bare Ru(0001), surface Ru atom (bonded to 9 Ru, and to Si of the adsorbate; level with the adsorbate-free surface's top heavy atom) beside the adsorbed product of the step SiH3(NiPr2) → SiH3* + NiPr2*, coverage 0.99 per nm² by RPBE ΔSCF on r2SCAN+rVV10 geometries (remark: its lab check passed, but had no case like this; the product may have lower forms) => Ru 3d5/2 BE (vs. EF, one-point calibration to experiment) 279.62 eV, binding energy offset of the ruthenium 3d5/2 photoemission peak from the substrate's own peak -0.38 eV